Calculated properties

We ran PBEsol on HSE06 geometries on S on C's site next to Ti on Si's site in 4H-SiC (P63mc) (4H polytype, charge 0, spin 1, on the quasi-cubic site of C and the quasi-cubic site of Si, about C3v symmetry, nucleus: Si with 3 C at 1.84 to 1.86 Å and 1 S at 2.16 Å, 3.73 Å from the atom with the most spin, mean of 3 alike) (remark: the isotropic part lacks core polarization) and found that its isotropic hyperfine interaction with the ²⁹Si nucleus is -23.0 MHz and its axial component b of the ²⁹Si hyperfine tensor (A∥ = a + 2b) is -1.67 MHz.
We ran HSE06 hybrid DFT on the point defect Cl_Si in diamond cubic elemental silicon (Fd3̄m, #227) (charge 0, spin 1/2, about C1 symmetry, nucleus: Si with 4 Si at 2.35 to 2.36 Å, 6.81 Å from the atom with the most spin) (remark: may be spin-contaminated; rough, as it's sensitive to the k-mesh; the isotropic part lacks core polarization) and found that its isotropic hyperfine interaction with the ²⁹Si nucleus is 40.1 MHz and its axial component b of the ²⁹Si hyperfine tensor (A∥ = a + 2b) is 2.58 MHz.
When Hf_Si–P_Si in α-quartz silicon dioxide (charge 0, spin 1/2, about C1 symmetry, nucleus: Si with 4 O at 1.60 to 1.63 Å, 3.14 Å from the atom with the most spin) is calculated with PBEsol on HSE06 geometries (remark: this charge is never the stable one; the isotropic part lacks core polarization), the isotropic hyperfine interaction with the ²⁹Si nucleus is -10.2 MHz and the axial component b of the ²⁹Si hyperfine tensor (A∥ = a + 2b) is -1.99 MHz.
When Mg_Si–P_Si in beta-trisilicon tetranitride (charge 0, spin 1/2, about C1 symmetry, nucleus: Si with 4 N at 1.73 to 1.74 Å, 3.31 Å from the atom with the most spin) is calculated with PBEsol on HSE06 geometries (remark: the isotropic part lacks core polarization), the isotropic hyperfine interaction with the ²⁹Si nucleus is 4.74 MHz and the axial component b of the ²⁹Si hyperfine tensor (A∥ = a + 2b) is -0.40 MHz.
We ran PBEsol on HSE06 geometries on vanadium (V, which isn't a vacancy) on Hf's site in HfSiO4 (I41/amd) (charge 0, spin 1/2, about D2d symmetry, nucleus: Si with 4 O at 1.63 Å, 2.94 Å from the atom with the most spin, mean of 2 alike) (remark: the isotropic part lacks core polarization) and found that its isotropic hyperfine interaction with the ²⁹Si nucleus is -1.58 MHz and its axial component b of the ²⁹Si hyperfine tensor (A∥ = a + 2b) is -0.64 MHz.